Computed values

interstitial nitrogen just below the silicon-terminated (10-12) surface of NbSi2, 1.0 nitrogen atoms per nm², in the most stable of the sites lying 2.15 to 4.3 Å under the surface by RPBE on rescaled rev-vdW-DF2 geometries (remark: the same calculation in rev-vdW-DF2 missed its lab check on pure metals) -> formation energy of absorbed N from gas-phase NH3 with 3/2 H2(g) as by-product (negative means exothermic) 2.56 eV, energy referenced to nitrogen adsorbed on the surface 2.55 eV
interstitial B atom beneath the Rh(100) surface, 1.7 × 10¹⁴ B atoms/cm², most stable position down to a depth of 2.15 Å by RPBE on rescaled rev-vdW-DF2 geometries (remark: the same calculation in rev-vdW-DF2 missed its lab check on pure metals) -> formation energy of absorbed B from gas-phase BH3 with 3/2 H2(g) as by-product (negative means exothermic) -1.16 eV, energy referenced to boron adsorbed on the surface 0.95 eV